Simulation summary

[r2SCAN ΔSCF on r2SCAN+rVV10 geometries] amorphous InGaZnO4 with 6.9 OH per nm², C atom (bonded to 3 H and N; one of 8 alike) of intact adsorbed Zr(NMe2)4, coverage 0.86 per nm² (remark: its lab check passed, but had no case like this; one small patch, and a learned potential made the glass; the surface is metastable, as it has a lower form; at best metastable, as a reacted form is lower): carbon 1s ionisation energy referred to the adsorbate-free surface's vacuum level after calibration against a single measured line = 290.55 eV